When GdAlO3 perovskite (Pnma) is calculated with r2SCAN (on a learned potential's structures, which DFT didn't relax again where its forces were small, with any size correction from that potential's own relaxations), the migration barrier for interstitial Cu along the easiest path is 0.637 eV.
We ran r2SCAN meta-GGA on Co2FePb (Fm-3m) and found that its density is 11.28 g/cm³, its energy above competing phases is 405 meV/atom, its cohesive energy is 3.94 eV/atom and its states at Fermi level is 0.15 per eV per atom.